Within DFT (r2SCAN), GeSe₂ in P3₁21, No. 152 is found to have an average volume per atom of 27 Å^3/atom.